DFT results

crystal	space group	case	functional	remark	result
Ge2Bi2Se5	No. 164	-	r2SCAN+rVV10	-	cell length a 4.062 Å; cell parameter along the c axis 16.33 Å; density ρ 6.819 g/cm³; average nearest-neighbour interatomic distance 2.827 Å; average interlayer spacing 16.33 Å
RhPtCu2	No. 160	(11-20)-oriented surface, 6.6 Å thick	DFT-HSE06	doubtful: it includes the strain energy of another functional's geometry	E_surf 1.91 J m⁻²